{"compound": "Fm-3m Fe3Si(100) on Pmc21 AlInN2(100) [wurtzite (11-20)]", "method": "r²SCAN+rVV10", "remark": "this method failed a lab check: work of separation", "work of separation [J/m²]": 2.77}
{"compound": "C in place of Si at the interface of WSi2(110) on Si(111)", "system": "1.95×10¹⁴ per cm²", "method": "r²SCAN", "remark": "the contact is strongly strained; a lone dopant may differ; an idealized interface; this method failed its lab check", "segregation energy (from the interior of Si) [eV]": -1.23, "segregation energy (from the interior of WSi2) [eV]": -3.08, "partition energy (inside WSi2 less inside Si) [eV]": 1.85}
{"compound": "tetragonal Sn(100)/cubic TbNiSb(110) interface", "method": "r²SCAN+rVV10 with HSE06 band edges", "remark": "this method failed a lab check: a barrier's change between two metals on one substrate; 4f levels left out", "electron barrier [eV]": 0.32, "hole barrier [eV]": 0.13}
{"compound": "orthorhombic Cu₂GeTe₃(101)/trigonal HfSe₂(0001) interface", "method": "r²SCAN+rVV10 with HSE06 band edges", "remark": "this method failed a lab check: a barrier's change between two metals on one substrate", "electron barrier [eV]": 0.22, "hole barrier [eV]": 0.78}
{"compound": "TaSn2 on AlN(10-10)", "method": "r²SCAN", "interface energy [J/m²]": 2.10}
{"compound": "Fm-3m Co(110) on F-43m BN(110)", "method": "r²SCAN+rVV10", "remark": "this method failed a lab check: work of separation", "work of separation [J/m²]": 2.27}
{"compound": "PbZr0.75Sn0.25O3/BiScO3 on PbZr0.75Sn0.25O3(001)", "method": "a dielectric-dependent hybrid+SOC", "remark": "this method failed a lab check: barrier for electrons", "electron barrier from the first layer into the second [eV]": -0.160}
{"compound": "1L WS₂ with a GeO₂ overlayer", "method": "dielectric-dependent PBE0", "remark": "a learned potential made the glass; this method failed its lab check", "computed insulator gap [eV]": 6.645}